r²SCAN run on FeIr5 (Cm) finished: n(Fe 3d) per atom summed over filled states = 6.5, DOS-weighted average of E − EF over occupied Fe 3d states = -3.48 eV, n(Ir 5d) per atom summed over filled states = 7.9, DOS-weighted average of E − EF over occupied Ir 5d states = -3.94 eV
r²SCAN run on LiCa₃RuO₆ (No. 167) finished: average atomic basin volume of lithium from Bader analysis = 3.2 Å³, average atomic basin volume of calcium from Bader analysis = 11.5 Å³, average atomic basin volume of ruthenium from Bader analysis = 9.4 Å³, average atomic basin volume of oxygen from Bader analysis = 14.0 Å³
r2SCAN+rVV10 run on K₂SrNpCl₈ (No. 10) finished: hole effective mass along [010] = 1.2 m_0, hole effective mass along the c axis = 1.5 m_0, hole effective mass perpendicular to the bc plane = 3.3 m_0
r²SCAN run on Li₂PbO₃ (No. 15) finished: single-crystal elastic constant C11 = 136 GPa, single-crystal elastic constant C12 = 53.8 GPa, single-crystal elastic constant C13 = 39.0 GPa, single-crystal elastic constant C22 = 195 GPa, single-crystal elastic constant C23 = 63.9 GPa, single-crystal elastic constant C33 = 236 GPa
r²SCAN run on Nb₄AuC₂O (No. 187) finished: average atomic basin volume of niobium from Bader analysis = 12.3 Å³, average atomic basin volume of gold from Bader analysis = 22.9 Å³, average atomic basin volume of carbon from Bader analysis = 11.0 Å³, average atomic basin volume of oxygen from Bader analysis = 11.8 Å³
HSE run on Mn2VO6 (P42/mnm) finished: calculated band gap = 1.2 eV
r²SCAN run on perovskite-type RbNbO₃ (No. 38) finished: m*h,a = 1.4 m_0, hole effective mass along the c axis = 2.6 m_0, hole effective mass along [010] = 2.7 m_0
r²SCAN run on ordered Sc₃PSe₁.₅S₀.₅ (No. 12) finished: average QTAIM charge of Sc = 1.65 e, average QTAIM charge of P = -1.98 e, average QTAIM charge of Se = -1.43 e, average QTAIM charge of S = -1.63 e